Computed values

| Crystal | Symmetry | System | Method | Remark | Result |
|---|---|---|---|---|---|
| C<sub>4</sub>GeSi<sub>3</sub>Sn<sub>2</sub> | P3m1 | +1% uniaxial strain along [11-20] | HSE06 | - | density of electronic states g(E) within roughly 0.2 eV on either side of the Fermi level 0.079 states/eV per atom; strain energy 0.980 meV per atom; uniaxial normal stress (compression negative) 1.933 GPa |
| Se<sub>4</sub>SnZr | P2/m | - | r2SCAN+D3(BJ) | - | density of electronic states g(E) within roughly 0.2 eV on either side of the Fermi level 0.164 states/eV per atom |
| Mn<sub>2</sub>N | P6<sub>3</sub>/mmc | +2.4% biaxial strain in the (0001) plane | GGA-PBEsol | - | density of electronic states g(E) within roughly 0.2 eV on either side of the Fermi level 0.799 states/eV per atom; strain energy 19.42 meV per atom; direction-averaged in-plane stress σ<sub>ip</sub> (positive for tension) 14.93 GPa |
| Ba<sub>2</sub>O<sub>6</sub>YZr | C2/m | - | MS-B86bl | - | density of electronic states g(E) within roughly 0.2 eV on either side of the Fermi level 1.022 states/eV per atom |
| RuSi | Pnma | - | rSCAN | - | density of electronic states g(E) within roughly 0.2 eV on either side of the Fermi level 0.641 states/eV per atom |
| GaGeLa<sub>2</sub>Si<sub>2</sub> | P-6m2 | - | HSE06 | - | density of electronic states g(E) within roughly 0.2 eV on either side of the Fermi level 0.533 states/eV per atom |
| MnP-type IrSi | Pnma | - | r²SCAN | - | density of electronic states g(E) within roughly 0.2 eV on either side of the Fermi level 0.410 states/eV per atom |
| Au2Cu3 | R-3m | - | r²SCAN | - | density of electronic states g(E) within roughly 0.2 eV on either side of the Fermi level 0.284 states/eV per atom; polarization-averaged intraband plasma energy 6.678 eV; Drude plasma frequency for light polarized in the basal plane 6.667 eV; bare c-axis plasma frequency ω<sub>p</sub>,c 6.700 eV; orientation-averaged ρλ product 10.72 10⁻¹⁶ Ω m²; resistivity–mean free path product in the basal plane 10.58 10⁻¹⁶ Ω m² |
| YHfZr | P3m1 | - | BEEF-vdW | - | density of electronic states g(E) within roughly 0.2 eV on either side of the Fermi level 1.601 states/eV per atom; average Fermi velocity 2.743 10⁵ m/s; polarization-averaged intraband plasma energy 4.083 eV; Drude plasma frequency for light polarized in the basal plane 4.082 eV; bare c-axis plasma frequency ω<sub>p</sub>,c 4.087 eV; orientation-averaged ρλ product 10.06 10⁻¹⁶ Ω m² |
| NbMoS3Se | P3m1 | -1.5% uniaxial strain along [11-20] | GFN1-xTB (tight binding) | doubtful: it relaxed to a cell whose proportions differ from the given one's by over 8% | density of electronic states g(E) within roughly 0.2 eV on either side of the Fermi level 0.775 states/eV per atom; strain energy 1.347 meV per atom; uniaxial normal stress (compression negative) -1.858 GPa |
| ZrMoN | P4/nmm | - | WC | - | density of electronic states g(E) within roughly 0.2 eV on either side of the Fermi level 0.431 states/eV per atom |
| Al<sub>3</sub>PdZr<sub>2</sub> | R-3m | - | AM05 | - | density of electronic states g(E) within roughly 0.2 eV on either side of the Fermi level 1.010 states/eV per atom |
| FeInRh<sub>2</sub> | P4/mmm | at 6 GPa | TASK | - | density of electronic states g(E) within roughly 0.2 eV on either side of the Fermi level 0.563 states/eV per atom; average Fermi velocity 3.376 10⁵ m/s; spin polarization P close to the Fermi level -46.14 %; highest spin magnetic moment among all atomic sites 3.575 Bohr magnetons |
| Cu<sub>2</sub>O<sub>4</sub>SiZn | I-4 | - | AM05 | - | density of electronic states g(E) within roughly 0.2 eV on either side of the Fermi level 0.554 states/eV per atom |
| W2Ni | Cmmm | on the lattice of W2Mo | AM05 | - | density of electronic states g(E) within roughly 0.2 eV on either side of the Fermi level 1.124 states/eV per atom |
| ScHfZr2 | Cmmm | - | GGA-PBEsol | - | density of electronic states g(E) within roughly 0.2 eV on either side of the Fermi level 1.424 states/eV per atom; average Fermi velocity 3.596 10⁵ m/s; Hill shear modulus 39.60 GPa; aggregate Young's modulus Y (VRH) 103.4 GPa; polarization-averaged intraband plasma energy 5.186 eV; orientation-averaged ρλ product 7.609 10⁻¹⁶ Ω m² |
| TiNiGa | P-62m | +1% biaxial strain in the (10-10) plane, other dimensions held | r2SCAN+SOC | - | density of electronic states g(E) within roughly 0.2 eV on either side of the Fermi level 0.562 states/eV per atom; strain energy 3.057 meV per atom; direction-averaged in-plane stress σ<sub>ip</sub> (positive for tension) 3.489 GPa |
| Fe<sub>4</sub>NbPd | F-43m | - | GGA-PBEsol | - | density of electronic states g(E) within roughly 0.2 eV on either side of the Fermi level 1.022 states/eV per atom; spin polarization P close to the Fermi level -23.54 %; Hill shear modulus 116.6 GPa; aggregate Young's modulus Y (VRH) 297.4 GPa; C<sub>11</sub> 350.6 GPa; C<sub>12</sub> 156.1 GPa |
| GaInN<sub>2</sub>Sc<sub>4</sub> | P-6m2 | - | MS-PBEl | - | density of electronic states g(E) within roughly 0.2 eV on either side of the Fermi level 0.510 states/eV per atom |
| Al<sub>3</sub>Fe<sub>2</sub>Mn | P4/mmm | - | SOGGA | - | density of electronic states g(E) within roughly 0.2 eV on either side of the Fermi level 0.923 states/eV per atom; spin polarization P close to the Fermi level -70.01 %; highest spin magnetic moment among all atomic sites 2.151 Bohr magnetons |
| BaSrCu3O5 | Amm2 | -2% biaxial strain in the (001) plane | AM05 | - | density of electronic states g(E) within roughly 0.2 eV on either side of the Fermi level 0.328 states/eV per atom; strain energy 6.184 meV per atom; direction-averaged in-plane stress σ<sub>ip</sub> (positive for tension) -3.605 GPa |
| La<sub>2</sub>STe | R3m | - | GGA-PBEsol | doubtful: the average over energy may be far from the value at the Fermi level itself, and can even change the other way | density of electronic states g(E) within roughly 0.2 eV on either side of the Fermi level 0.238 states/eV per atom |
| CoNb<sub>2</sub> | I4/mcm | -1.5% biaxial strain in the (110) plane | GGA-PBEsol | - | density of electronic states g(E) within roughly 0.2 eV on either side of the Fermi level 0.896 states/eV per atom; strain energy 5.666 meV per atom; direction-averaged in-plane stress σ<sub>ip</sub> (positive for tension) -4.190 GPa |
| Pb<sub>2</sub>S<sub>3</sub>Se<sub>3</sub>Ti | P3m1 | on the lattice of Sn2TiS3Se3 | r2SCAN+D3(BJ) | - | density of electronic states g(E) within roughly 0.2 eV on either side of the Fermi level 0.187 states/eV per atom |
| Ga<sub>2</sub>Si | C2/m | on the lattice of Ga2Al | GGA-PBEsol | - | density of electronic states g(E) within roughly 0.2 eV on either side of the Fermi level 0.386 states/eV per atom; average Fermi velocity 12.23 10⁵ m/s; polarization-averaged intraband plasma energy 11.30 eV; orientation-averaged ρλ product 5.747 10⁻¹⁶ Ω m² |
| MoNiGa | I4mm | - | LDA | - | density of electronic states g(E) within roughly 0.2 eV on either side of the Fermi level 0.645 states/eV per atom; average Fermi velocity 3.825 10⁵ m/s |
| Ir<sub>2</sub>MoTi<sub>3</sub> | Cmmm | +0.5% biaxial strain in the (001) plane | HSE06 | - | density of electronic states g(E) within roughly 0.2 eV on either side of the Fermi level 0.178 states/eV per atom; strain energy 1.189 meV per atom; direction-averaged in-plane stress σ<sub>ip</sub> (positive for tension) 2.530 GPa |
| CuNb<sub>3</sub>Ru<sub>4</sub> | I4/mmm | - | HSE06 | - | density of electronic states g(E) within roughly 0.2 eV on either side of the Fermi level 0.182 states/eV per atom |
| SrZn2AgGa | I4mm | on the lattice of SrZn2InGa | r²SCAN | - | density of electronic states g(E) within roughly 0.2 eV on either side of the Fermi level 0.482 states/eV per atom; polarization-averaged intraband plasma energy 5.500 eV; Drude plasma frequency for light polarized in the basal plane 5.543 eV; bare c-axis plasma frequency ω<sub>p</sub>,c 5.412 eV; orientation-averaged ρλ product 12.60 10⁻¹⁶ Ω m²; resistivity–mean free path product in the basal plane 11.49 10⁻¹⁶ Ω m² |
| PbZr<sub>3</sub> | P6<sub>3</sub>/mmc | - | r²SCAN | - | density of electronic states g(E) within roughly 0.2 eV on either side of the Fermi level 0.828 states/eV per atom |
| CoIrMgZr | F-43m | +3% biaxial strain in the (110) plane | r²SCAN | - | density of electronic states g(E) within roughly 0.2 eV on either side of the Fermi level 0.300 states/eV per atom; average Fermi velocity 3.306 10⁵ m/s; strain energy 24.71 meV per atom; direction-averaged in-plane stress σ<sub>ip</sub> (positive for tension) 7.847 GPa |
| Al<sub>5</sub>Co<sub>4</sub>Pt | P4/mmm | - | MS2 | - | density of electronic states g(E) within roughly 0.2 eV on either side of the Fermi level 0.254 states/eV per atom |